## rhombohedral PdNiGe2Si2 (R-3m, rhombohedral), at the lattice parameters of CoNiGe2Si2
SevenNet-0 (machine-learned potential) results
remark: without LO-TO splitting
highest optical phonon frequency at Γ: 362 cm-1

## tetragonal NbIr2Ga (I4/mmm, tetragonal)
r2SCAN results
remark: without LO-TO splitting
highest optical phonon frequency at Γ: 231 cm-1

## CrB-type YSi, +3% equibiaxial strain in (100), other strain components zero
PBEsol results
remark: without LO-TO splitting
highest optical phonon frequency at Γ: 303 cm-1

## CdZrSeO6 (P312), on the lattice of CdTiSeO6
r2SCAN results
remark: without LO-TO splitting
highest optical phonon frequency at Γ: 747 cm-1